DFT results

1. rhombohedral YOF (space group R3̄m, #166), silicon atom occupying a fluorine lattice site (Si_{F}): r²SCAN (remark: this charge state isn't settled) off-center distance of the Si dopant, charge state -1 1.99 Å, off-center distance of the Si dopant, charge state -2 0.77 Å, off-center distance of the Si dopant, charge state -3 0.79 Å